| Compound | Case | Theory | Remark | Band position (harmonic approximation) [1/cm] |
|---|---|---|---|---|
| hydroxylated α-cristobalite SiO2(101) (single silanols, 4.9 OH/nm²) | band of the rock of CH2 bonded to two C (the 4th highest in wavenumber of 5 such; one mode per cell) at the reacting site after the step O-H* + Ir(EtCp)(cod) → O-Ir(cod)* + EtCpH (cod = 1,5-cyclooctadiene), 1.6 nm² cell | PBEsol | such values missed their lab check in r2SCAN+rVV10; another conformer than in r2SCAN+rVV10; the product may have lower forms | 670 |